Simulation summary

| crystal | system | functional | remark | energy relative to the polar Pca21 film [meV per formula unit] |
|---|---|---|---|---|
| N-doped monoclinic Hf0.5Zr0.5O2 (P21/c) with N on 3.12% of anion sites and charge-compensating vacancies on 1.56% of O sites | in-plane cell vectors of the polar phase's (001) plane scaled by 0% biaxial strain, own orientation of lowest energy, one special quasi-random Hf16Zr16O61N2 cell | LDA | not checked against measurements | -46.7 |
| ZrO2:Sc (Pca2₁, 12.5% cation-site substitution, 3.12% of O sites vacant for charge balance) | in-plane cell vectors of the polar phase's (001) plane scaled by -2% biaxial strain, own orientation of lowest energy, one special quasi-random Zr28Sc4O62 cell | HSE06 on r2SCAN+rVV10 geometries | not checked against measurements; the polar phase is strongly distorted | -23.0 |
| indium-doped ZrO2, antipolar orthorhombic phase (Pbca), 6.25% of cation sites doped, 1.56% of oxygen sites vacant as compensation | in-plane cell vectors of the polar phase's (001) plane scaled by +2% biaxial strain, own orientation of lowest energy, one special quasi-random Zr30In2O63 cell | r²SCAN | not checked against measurements | -13.2 |
| tetragonal (P42/nmc) Hf0.5Zr0.5O2 with Ba on 3.12% of the cation sites and compensating vacancies on 1.56% of the O sites | clamped to the polar phase's (001) plane at +2% biaxial strain, in its own lowest orientation, one quasi-random Zr16Hf15BaO63 cell | r²SCAN | the same calculation in r2SCAN+rVV10 missed its lab check; the tetragonal cell is distorted, and is tetragonal only on average | 51.3 |